monoclinic Mo₂Hg₂TeO₉ (space group P2₁/c) / r2SCAN shifted to the HSE06 gap / threshold energy for direct absorption of 1 per micrometer 3.04 eV / computed optical absorption onset relative to Eg 0.11 eV / threshold energy for direct absorption of 10 per micrometer 3.29 eV / α_dir(589 nm) 0.00 per μm / limiting efficiency of a 0.5-micrometre-thick solar cell based on the direct absorption spectrum 4.1 %
TiAu3Al2 (space group P63/mmc) / r²SCAN / nearest-neighbour bond length d(Au–Al) 2.57 Å / nearest-neighbour bond length d(Ti–Au) 2.89 Å